Calculations on gaseous WO2(NEtMe)2 (name: bis(ethylmethylamido)dioxotungsten) with r²SCAN-D4//ωB97X-D3(BJ) (remark: not checked against measurements) yield a vertical ionization energy of 7.82 eV, a first adiabatic ionization energy of 7.70 eV, an adiabatic electron affinity of 0.37 eV and a negative-ion vertical detachment energy of 1.31 eV.

With CCSD(T)//ωB97X-D3(BJ), we obtain for gaseous HfCpCl (name: chloro(cyclopentadienyl)hafnium) (remark: not checked against measurements; a ground state's spin is unsure) a vertical ionization energy of 6.73 eV, a first adiabatic ionization energy of 6.56 eV, an electron affinity at the fixed neutral geometry of 0.75 eV and an adiabatic electron affinity of 0.80 eV.